orthorhombic AgScSe4Zr (#74) by r2SCAN+rVV10 -> phonon contribution to the Helmholtz free energy (T = 50 K) 26 meV per atom, phonon contribution to the Helmholtz free energy (T = 100 K) 21 meV per atom, phonon contribution to the Helmholtz free energy (T = 200 K) -2 meV per atom, phonon contribution to the Helmholtz free energy (T = 298 K) -36 meV per atom, phonon contribution to the Helmholtz free energy (T = 600 K) -184 meV per atom, phonon contribution to the Helmholtz free energy (T = 1000 K) -440 meV per atom